Computed values

Imma Zn2SnO4(010) [spinel (110)] on F-43m BAs(110)
functional: r2SCAN+rVV10
work of separation: 2.69 J/m²
shortest distance across: 1.40 Å
interface dipole: -0.970 eV

AgIO₃ homobilayer
functional: r2SCAN+rVV10
work of separation: 0.708 J/m²
shear stiffness: 45.8 GPa/nm
gap between the layers' outermost nuclei: 2.49 Å

F-43m AlSb(110) on Pnma GeS(100)
functional: r2SCAN+rVV10
work of separation: 0.316 J/m²
shortest distance across: 2.31 Å
interface dipole: 0.623 eV

Ag(111)/baddeleyite-type HfO₂(001)
functional: r2SCAN+rVV10
remark: this method failed a lab check: a work of adhesion's change between two substrates
work of separation: 0.800 J/m²
work of adhesion (at most twice the metal's surface energy): 0.805 J/m²
contact angle: 111 degrees

Pmc21 ScAlN2(110) [wurtzite (10-10)] on Pnma Ca3SiO(100)
functional: r2SCAN+rVV10
work of separation: 1.67 J/m²
shortest distance across: 2.38 Å
interface dipole: 0.240 eV

cubic Cu(111) deposited on cubic CdTe(110)
functional: r2SCAN+rVV10
remark: this method failed a lab check: work of separation
work of separation: 1.15 J/m²

cubic AlAs(110) deposited on rhombohedral CuAlO₂(011̄2)
functional: r2SCAN+rVV10
work of separation: 0.642 J/m²
shortest distance across: 1.81 Å
interface dipole: 0.681 eV

cubic CoAl₂O₄(110) deposited on cubic Cu₃VSe₄(110)
functional: r2SCAN+rVV10
work of separation: 1.04 J/m²
shortest distance across: 1.97 Å
interface dipole: 0.717 eV

orthorhombic LaLuO₃(100) deposited on rhombohedral NaYS₂(101̄4), fit 2
functional: r2SCAN+rVV10
work of separation: 1.03 J/m²
shortest distance across: 2.16 Å
interface dipole: -0.250 eV

trigonal NiTe₂(0001) deposited on tetragonal ZnCN₂(110)
functional: r2SCAN+rVV10
remark: this method failed a lab check: work of separation
work of separation: 0.365 J/m²

tetragonal TaRu(101) deposited on monoclinic Ta₂Te₃(201̄)
functional: r2SCAN+rVV10
work of separation: 1.29 J/m²
shortest distance across: 2.70 Å
contact potential: -0.186 eV

cubic MgCu₂(111) deposited on cubic Pd(111)
functional: r2SCAN+rVV10
work of separation: 4.24 J/m²
shortest distance across: 2.54 Å
contact potential: -0.699 eV

Ir(111) on CaO(110) (rock salt structure)
functional: r2SCAN+rVV10
remark: this method failed a lab check: a work of adhesion's change between two substrates
work of separation: 1.73 J/m²
work of adhesion (at most twice the metal's surface energy): 1.73 J/m²
contact angle: 114 degrees

tetragonal ZnSnAs₂(101) deposited on monoclinic AlWO₄(201̄)
functional: r2SCAN+rVV10
work of separation: 0.526 J/m²
shortest distance across: 2.04 Å
interface dipole: -0.903 eV

monoclinic HfTe₃(001) deposited on hexagonal TiSe(101̄0)
functional: r2SCAN+rVV10
work of separation: 0.495 J/m²
shortest distance across: 2.74 Å
contact potential: 1.08 eV

Fm-3m Na2Se(111) on R-3c Ga2O3(0001)
functional: r2SCAN+rVV10
work of separation: 1.77 J/m²
shortest distance across: 2.31 Å
interface dipole: -2.61 eV

cubic Rb₂SnCl₆(110) deposited on cubic AlAs(110)
functional: r2SCAN+rVV10
work of separation: 0.564 J/m²
shortest distance across: 2.18 Å
interface dipole: -0.267 eV

Fd-3m TiW(110) [bcc (110)] on F-43m BN(110)
functional: r2SCAN+rVV10
remark: this method failed a lab check: work of separation
work of separation: 3.60 J/m²

rhombohedral InBO₃(101̄1) deposited on monoclinic InTaO₄(010)
functional: r2SCAN+rVV10
work of separation: 1.32 J/m²
shortest distance across: 2.06 Å
interface dipole: -0.159 eV

cubic RuAl(111) deposited on tetragonal CaMoO₄(001)
functional: r2SCAN+rVV10
remark: this method failed a lab check: work of separation
work of separation: 1.38 J/m²

tetragonal SeO₂(100) deposited on hexagonal MoSe₂(0001)
functional: r2SCAN+rVV10
work of separation: 0.182 J/m²
shortest distance across: 2.91 Å
interface dipole: -0.0791 eV

orthorhombic GeSe(100) deposited on rhombohedral CdCN₂(112̄0)
functional: r2SCAN+rVV10
work of separation: 0.440 J/m²
shortest distance across: 2.59 Å
interface dipole: -0.0871 eV

orthorhombic TiSi(001) deposited on cubic InAs(110)
functional: r2SCAN+rVV10
remark: this method failed a lab check: work of separation
work of separation: 1.31 J/m²

Os(0001)/La₂SiO₅(100)
functional: r2SCAN+rVV10
remark: this method failed a lab check: a work of adhesion's change between two substrates
work of separation: 0.970 J/m²
work of adhesion (at most twice the metal's surface energy): 0.973 J/m²
contact angle: 137 degrees